First-principles data

According to HSE, Sr2SnCl8 [C2/m, No. 12] has a me* of 0.69 m_e. According to r²SCAN, MnNi2 [C2/m, No. 12] has a density of states N(E) averaged over approximately EF ± 0.2 eV of 0.583 states/eV per atom, a spin polarization ratio near the Fermi energy of -49.44 % and a maximum spin magnetic moment on a single atom of 3.558 μB. At the MACE-MPA-0 (machine-learned potential) level, Nb2Mn3Co [R-3m, No. 166] shows a cell volume per atom of 13.0 A^3/atom. According to PET-OMAD-S (machine-learned potential), Pd5InSb [P4/mmm, No. 123] has a lowest optical-branch frequency at the BZ center (negative for an imaginary mode) of 94.53 cm-1. According to PET-OMAD-S (machine-learned potential), ordered Sc2S0.5Se2.5 [C2/m, No. 12] (+0.8% uniaxial strain along [100]) has a cell volume per atom of 22.8 A^3/atom. At the HSE level, Ir3Pt2Ni [C2/m, No. 12] shows a density of states N(E) averaged over approximately EF ± 0.2 eV of 0.755 states/eV per atom. According to SCAN+rVV10, Rh2Pt7 [Fmmm, No. 69] (on the lattice of Co2Pt7) has a density of states N(E) averaged over approximately EF ± 0.2 eV of 1.665 states/eV per atom. According to r2SCAN0, Sr3In3Ge2NbO14 [P321, No. 150] has a computed minimum direct band gap of 5.533 eV.